When the N_C defect in TaVC [No. 156] (substituted fraction x = 1/9) is calculated with MACE-MPA-0 (machine-learned potential), the substitution energy is -0.74 eV. We ran rev-vdW-DF2 on B3P2N [Cmcm] and found that its volume is 13.2 Å³/atom. When a (010)-oriented ordered W₀.₇₅Mo₀.₂₅ surface [No. 65] (thickness t = 6.7 Å) is calculated with DFT (LDA), the work function is 5.04 eV. We ran DFT-PBEsol on a (110) film of HgMgS2 (about 11 Å thick ({100} on the underlying cubic axes), with Pb for the outermost Hg) and found that its mean distance to the nearest neighbour is 2.599 Å, its height between the outermost atoms is 9.309 Å and its distance from a replaced site to the nearest atom of the rest of the film is 2.747 Å.